First-principles data

[DFT (r2SCAN)] Sr2MoO5 (P1): hole mass (along a) = 4.0 m_e
[DFT (r2SCAN)] K3AgCr2O8 (P-3m1, trigonal): hole mass (in the ab plane) = 12 m_e